LAK with a full core hole on r2SCAN geometries predicts that an O atom (neighbours Zn at 1.92 Å (which has 4 O), In at 2.00 Å (4 O), In at 2.08 Å (5 O); 2.39 Å from the defect) at an O vacancy (charge +2; the missing O was bonded to 3 In; nearest metals In at 2.4 Å, In at 2.6 Å, In at 2.9 Å, Zn at 3.1 Å and In at 4.0 Å) in amorphous InGaZnO4 with a low mass density of 4.75 g cm⁻³ (1 eV broadening, energy scale calibrated to ZnO's measured peak) (remark: not checked against measurements; a learned potential made the glass) has an oxygen K-edge photoabsorption cross section at peak 1 of 4 of 0.28 Mb, a σ_abs at O K-edge peak 2 of 4 of 0.86 Mb, an oxygen K-edge X-ray absorption cross section at peak 3 of 4 of 0.85 Mb and a σ_peak (O K-edge, peak 4 of 4) of 0.43 Mb.